Computed values

[PBEsol, harmonic] Hf5ZrC4 (C2/m): lowest non-acoustic phonon frequency at Γ using the PBEsol functional (negative values denote imaginary modes) = 107 cm⁻¹, PBEsol maximum zone-center phonon frequency without the nonanalytic term = 636 cm⁻¹, min ω_ph(q) over cell-doubling q (PBEsol, < 0 if imaginary) = 43 cm⁻¹, largest imaginary phonon frequency from PBEsol (shown as negative, 0 if none) = 0 cm⁻¹, upper edge of the PBEsol phonon spectrum = 636 cm⁻¹, mean vibrational frequency calculated with the PBEsol functional = 314 cm⁻¹
[PBEsol, harmonic] BaPd3Hg2 (P6/mmm), element: Ba: lowest non-acoustic phonon frequency at Γ using the PBEsol functional (negative values denote imaginary modes) = -13 cm⁻¹, PBEsol maximum zone-center phonon frequency without the nonanalytic term = 195 cm⁻¹, min ω_ph(q) over cell-doubling q (PBEsol, < 0 if imaginary) = -13 cm⁻¹, largest imaginary phonon frequency from PBEsol (shown as negative, 0 if none) = -13 cm⁻¹, upper edge of the PBEsol phonon spectrum = 204 cm⁻¹
[PBEsol, harmonic] cubic SrTaO3: lowest non-acoustic phonon frequency at Γ using the PBEsol functional (negative values denote imaginary modes) = 84 cm⁻¹, PBEsol maximum zone-center phonon frequency without the nonanalytic term = 639 cm⁻¹, min ω_ph(q) over cell-doubling q (PBEsol, < 0 if imaginary) = -83 cm⁻¹, largest imaginary phonon frequency from PBEsol (shown as negative, 0 if none) = -83 cm⁻¹, upper edge of the PBEsol phonon spectrum = 795 cm⁻¹
[PBEsol, harmonic] EuYIn (P63/mmc): lowest non-acoustic phonon frequency at Γ using the PBEsol functional (negative values denote imaginary modes) = 65 cm⁻¹, PBEsol maximum zone-center phonon frequency without the nonanalytic term = 156 cm⁻¹, min ω_ph(q) over cell-doubling q (PBEsol, < 0 if imaginary) = -14 cm⁻¹, largest imaginary phonon frequency from PBEsol (shown as negative, 0 if none) = -14 cm⁻¹, upper edge of the PBEsol phonon spectrum = 160 cm⁻¹
[PBEsol, harmonic] dihafnium nitride (P42/mnm): lowest non-acoustic phonon frequency at Γ using the PBEsol functional (negative values denote imaginary modes) = 14 cm⁻¹, PBEsol maximum zone-center phonon frequency without the nonanalytic term = 574 cm⁻¹, min ω_ph(q) over cell-doubling q (PBEsol, < 0 if imaginary) = 71 cm⁻¹, largest imaginary phonon frequency from PBEsol (shown as negative, 0 if none) = 0 cm⁻¹, upper edge of the PBEsol phonon spectrum = 574 cm⁻¹, mean vibrational frequency calculated with the PBEsol functional = 264 cm⁻¹
[PBEsol, harmonic] ZrNiCd (Cmcm): lowest non-acoustic phonon frequency at Γ using the PBEsol functional (negative values denote imaginary modes) = 78 cm⁻¹, PBEsol maximum zone-center phonon frequency without the nonanalytic term = 250 cm⁻¹, min ω_ph(q) over cell-doubling q (PBEsol, < 0 if imaginary) = -28 cm⁻¹, largest imaginary phonon frequency from PBEsol (shown as negative, 0 if none) = -28 cm⁻¹, upper edge of the PBEsol phonon spectrum = 273 cm⁻¹
[PBEsol, harmonic] Ni25Si9 (P-3): lowest non-acoustic phonon frequency at Γ using the PBEsol functional (negative values denote imaginary modes) = -47 cm⁻¹, PBEsol maximum zone-center phonon frequency without the nonanalytic term = 427 cm⁻¹, min ω_ph(q) over cell-doubling q (PBEsol, < 0 if imaginary) = -34 cm⁻¹, largest imaginary phonon frequency from PBEsol (shown as negative, 0 if none) = -47 cm⁻¹, upper edge of the PBEsol phonon spectrum = 427 cm⁻¹